First-principles data

Mg3NiO4 (Cmmm, no. 65)
functional: rigid-ion Morse (force field)
arithmetic mean of the Voigt and Reuss shear moduli: 104.4 GPa
polycrystalline Young's modulus (Hill): 261.1 GPa
ω_max(Γ) of the simulation cell: 699.6 cm-1
Poisson's ratio from the Hill-averaged bulk and shear moduli: 0.250
longitudinal wave speed c_L in a polycrystal: 8.538 km/s
polycrystalline transverse sound velocity: 4.928 km/s